DFT results

loss of one Cl atom from adsorbed Al(CH$_{3}$)Cl$_{2}$ to the Al/Ru-terminated RuAl(110) surface, leaving Al(CH$_{3}$)Cl* and Cl* | rev-vdW-DF2 | transition-state Al–Cl bond length for the bond being broken 2.36 Å | magnitude of the imaginary frequency at the transition state in the rigid-slab approximation 39 cm^-1 | net charge on the adsorbate at the saddle point (Bader partitioning) -0.10 e | zero-point energy contribution to the forward activation barrier -0.03 eV